Computed values

crystal	system	theory	remark	Al 2p3/2 binding energy (referenced to the vacuum level of the adsorbate-free surface, calibrated to one measured line) [eV]
pristine AlN(10-10)	surface Al atom (bonded to 3 N, and to F of the adsorbate; 0.8 Å below the adsorbate-free surface's top heavy atom; one of 3 alike) beside reacted F2 (split into 2 × F (on Al)), coverage 1.08 × 10¹⁴ cm⁻²	HSE06 ΔSCF on r2SCAN+rVV10 geometries	its lab check passed, but had no case like this; its calibration, in a metal, may not carry over; other products may be lower	78.07
non-crystalline Al2O3 carrying 7.2 fluorine atoms per nm² of surface	surface Al atom (bonded to F and 3 O; 1.6 Å below the adsorbate-free surface's top heavy atom) beside intact adsorbed AlMe2(OiPr), coverage 0.90 × 10¹⁴ cm⁻²	PBEsol ΔSCF on r2SCAN+rVV10 geometries	its lab check passed, but had no case like this; one small patch, and a learned potential made the glass; the surface is metastable, as it has a lower form; its calibration, in a metal, may not carry over; a bond of the surface opens	80.81